Computed values

[r2SCAN+rVV10] silicon-rich hydrogenated amorphous silicon nitride (SiN:H) with 13% H (modelled as Si52N56H16), reaction Si-H + HF → Si-F + H2 of one molecule with one Si-H bond, at one 1.47 Å bond picked for a low transition state, with the attacked Si bonded to 1 H and 3 N, and the leaving H to 1 Si, in the product (remark: the glass is a bond-switching model): distance from the attacked Si to the molecule's F = 1.59 Å
[HSE06 on r2SCAN geometries] am-In2O3, O atom (bonded to 4 In; 3.80 Å from the defect) at interstitial H (charge +1; as a hydroxyl; nearest metals In at 2.6 Å, In at 2.8 Å, In at 2.9 Å, In at 3.2 Å and In at 3.3 Å) (remark: such values missed their lab check; a learned potential made the glass): quadrupole coupling C_Q of ¹⁷O = -3.52 MHz
[rev-vdW-DF2] TiHBr3 adsorbate on Al-terminated γ-TiAl (110) (remark: this method missed its lab check): formation energy (against Ti(s), HBr(g) and H2(g)) = -6.09 eV
[r2SCAN] W replacing Ni at the (110) twin boundary in NiSi with the MnP structure, substituting on the most open Ni site, one solute atom per 0.68 nm² (remark: not checked against measurements): segregation energy from a substitutional site in bulk NiSi (negative if bound) = -0.34 eV